Computed values

According to PBEsol, Sr4Ti4O11 (space group Pmm2) has a net spin moment of 0.07 Bohr magnetons per atom.
According to r2SCAN, MnCo4Al3 (space group No. 166) has a net spin moment of 0.59 Bohr magnetons per atom.
At the PBEsol level, a substitutional P impurity at the O site (next to 2 Cu and 1 V) in MgCu2V2O8 (space group No. 12) (sublattice concentration 1/16) (remark: not the ground state) shows a lattice parameter a of 9.999 Å, a unit cell dimension b of 5.661 Å, a unit-cell parameter c of 6.009 Å, an average bond length at the dopant site (3 nearest neighbors) of 2.232 Å and a ΔV/V (per-atom volumes) of -1.072 %.
At the LAK level, neutral In on the Pd site in Pd3In (space group No. 194) (simulation box of 24 atoms) shows a density of states within about 0.4 eV of the Fermi energy of 0.366 states/eV per atom.
At the PBEsol level, the neutral Sc self-interstitial in Sc2Rh5P2 (space group No. 123) (36-atom supercell, referenced to the pure elements) shows a formation energy E_f of 3.27 eV.
According to r2SCAN+SOC, Ta2Al (space group No. 140) has a volume of 17.1 Å³/atom.
At the PET-OMAD-S (machine-learned potential) level, a neutral Ba-on-Na antisite (6-fold site) in Na16Ba6N (space group Im-3m) (46-atom cell, from the pure elements) shows a formation energy E_f of 0.43 eV.
According to HSE12, a (100)-oriented CoNi2Zn surface (space group No. 139) (slab thickness = 7.1 Å) (remark: doubtful: the cells may be in different spin or electronic states, so their differences needn't come from the stated change) has a density of states within about 0.2 eV of the Fermi energy of 0.221 states/eV per atom, a spin polarization around the Fermi energy of 18.65 % and a largest local spin magnetic moment μ_spin of 2.086 Bohr magnetons.
At the r2SCAN+D4 level, a two-dimensional (2D) nanosheet of InGa3TeSe3 (space group No. 8) (2L) (remark: doubtful) shows an electron affinity (EA) of 4.21 eV.
At the PET-OMat-S (machine-learned potential) level, the (110) surface of PdNi3B2 (space group Fmm2) (5.6 Å film) (remark: doubtful: the cells may differ in a second way, such as a distortion that only some of them made, so their differences needn't come from the stated change) shows a surface energy of 1.89 J/m2.
According to HSE06, neutral La on the K site in KLaTi2O6 (space group No. 44) (40-atom supercell, referenced to the pure elements) (remark: doubtful: it includes the strain energy of another functional's geometry) has a formation energy E_f of -3.11 eV.
According to r2SCAN, a neutral Pu vacancy in cubic PuAl3 (supercell of 32 atoms, under plutonium-rich conditions) (remark: not the ground state; doubtful: it includes the strain energy of another functional's geometry) has a formation energy E_f of 2.75 eV.
According to HSE06, the (001) surface of Rb2AgPS4 (space group P-1) (10.1 Å film) has an electron affinity (EA) of 1.30 eV.
At the HSE06 level, a (10-10) surface slab of Pd4Cu3Ga2 (film thickness ~7 Å, plane indexed on the ordered lattice) shows a density of states within about 0.2 eV of the Fermi energy of 0.258 states/eV per atom.
According to PBEsol, a substitutional In impurity at the Al site (next to 12 Al) in AuAl7 (space group No. 225) (sublattice concentration 1/56) has an energy of substitution of 0.87 eV.
At the LDA level, N substituting for S (site 2 of 2) in Al2S2ClBr (space group Cm) (1 in 12) shows a net magnetic moment of the simulation cell (spin only) of 0.997 Bohr magnetons and a largest local spin magnetic moment μ_spin of 0.644 Bohr magnetons.
According to r2SCAN, a neutral Sn vacancy in Sc2Zn2Sn (space group No. 127) (30-atom supercell, referenced to the pure elements) has a formation energy E_f of 2.56 eV.
According to PBEsol, a neutral Zr vacancy in ZrTi3Ge2 (space group No. 107) (simulation box of 30 atoms) has a density of states within about 0.4 eV of the Fermi energy of 1.011 states/eV per atom.
At the HSE06 level, a (001)-oriented Ir2O2F3 surface (space group No. 15) (slab thickness = 10.8 Å) shows a workfunction of 6.16 eV.
At the LDA level, a (110)-oriented TiVCoAl surface (space group No. 216) (slab thickness = 8.4 Å) shows a net spin moment of 0.70 Bohr magnetons per atom.
According to r2SCAN, a neutral Ga-on-Rh antisite (next to 4 Ga, 1 Ge and 8 Rh) in Rh5Ga2Ge (space group Pbam) (32-atom cell) has an average outward displacement of the defect's nearest neighbors of 0.003 Å and a maximum host-atom displacement Δr_max of 0.189 Å.
At the PBEsol level, a (110)-oriented tin monosulfide surface (space group No. 129) (slab thickness = 8.8 Å) shows a surface energy of 0.28 J/m2.
At the HSE06 level, a substitutional Si impurity at the Ge site in La2Ni2GeAs (space group No. 187) (sublattice concentration 1/4) shows an energy of substitution of 0.08 eV.
According to WC, a (100)-oriented MgAg2GeTe4 surface (space group No. 121) (slab thickness = 6.3 Å) (remark: doubtful: it includes the strain energy of another functional's geometry) has a surface energy of 0.26 J/m2.
At the HISS level, a neutral Ge vacancy in Ti3Pt3GeSi2 (space group No. 44) (simulation box of 36 atoms) shows a calculated max. energy gap near EF of 0.288 eV, a calculated energy separation between the highest filled and lowest empty states of 0.150 eV and a largest local spin magnetic moment μ_spin of 0.589 Bohr magnetons.
According to r2SCAN, a neutral Ge vacancy (9-fold site) in TiNbGe (space group P-62m) (27-atom cell) has a density of states within about 0.4 eV of the Fermi energy of 0.575 states/eV per atom.
According to LDA, YAuAgIn (space group F-43m) has a density of states within about 0.2 eV of the Fermi energy of 0.382 states/eV per atom and a mean Fermi velocity ⟨vF⟩ of 7.460 10⁵ m/s.
According to PET-MAD-S 1.6 (machine-learned potential), a neutral In-on-Sc antisite in Y3Sc2InN6 (space group P2/m) (24-atom cell, from the pure elements) has a formation energy E_f of 4.24 eV.
According to PET-OMat-S+D3(BJ) (machine-learned potential), neutral Sb on the S site (site 3 of 3) in SbS (space group No. 164) (supercell of 36 atoms, under antimony-rich conditions) has a formation energy E_f of 0.91 eV.
As measured, ZnSiO3 (phase not stated) has a formation enthalpy of -1260 kJ/mol, or -2.612 eV/atom (298 K). At the r2SCAN level, zinc metasilicate (space group No. 72) shows a ΔHf of -2.48 eV atom⁻¹.
At the PBEsol level, WRu2Al (space group No. 123) shows a c13 of 224.3 GPa, a c33 of 366.1 GPa, a c44 of 170.9 GPa, an isotropic Poisson ratio (VRH) of 0.292, a longitudinal wave speed cL in a polycrystal of 6.002 km/s and a transverse wave speed cT in a polycrystalline solid of 3.256 km/s.
According to r2SCAN+rVV10, a two-dimensional (2D) nanosheet of PbAt2 (space group No. 166) (2L) has an average nearest-neighbor distance of 3.317 Å, a thickness between the outermost atoms of 11.32 Å and an average layer spacing d_avg of 7.365 Å.